Computed values

With ωB97X-D3(BJ), we obtain for SiH2Cl2 + CF3 → SiHCl2 + CHF3 (abstraction, gas phase) a C–H internuclear separation for the new bond in the second-listed product of 1.10 Å, a BO_Mayer(C–H) of the new bond in product 2 of 0.99 and a net charge on C in the second product from Hirshfeld population analysis of 0.21 e.
With ωB97X-D3(BJ), we obtain for the transition state for the gas-phase abstraction reaction Ga(C2H5)3 + H → Ga(C2H4)(C2H5)2 + H2 (doublet-state reaction) a d(C–H) of the breaking bond of 1.28 Å, an order of the breaking carbon-hydrogen bond from Mayer analysis of 0.59, a forming H–H bond length of 1.06 Å and a H-H Mayer bond order (forming bond) of 0.35.